compound & theory & remark & mean Born effective charge of calcium [e] & mean Born effective charge of nitrogen [e] & mean Born effective charge of oxygen [e] & mean Born effective charge of silicon [e] \\
\hline
Si₀.₅₆Ca₀.₄₄O₀.₉₃₂N₀.₄₁₉ glass & r2SCAN+rVV10 & a learned potential made the glass & 2.39 & -2.25 & -1.94 & 3.03 \\